- Pt5InP in P4/mmm: r2SCAN meta-GGA colour CIELAB (L*) 81, colour CIELAB (a*) 0.00, colour CIELAB (b*) 0.00, colour CIELAB (C*) 0.00